Computed values

We ran ωB97M-V/SMD//B3LYP-D4 with no outer waters on the uncharged aqueous species [Ca(OH)₂(H₂O)₆] (distorted dodecahedral, singlet) and found that its IAO partial charge of Ca is 1.77 e, its average net charge per water ligand from IAO population analysis is -0.05 e, its mean partial charge per coordinated hydroxide in the intrinsic atomic orbital basis is -0.73 e and its most positive IAO partial charge among the hydrogen atoms is 0.426 e.